First-principles data

Calculations on ordered MgHf₀.₅Zr₀.₅O₃ (P4/mmm, #123) with r²SCAN yield a computed smallest direct gap of 1.804 eV.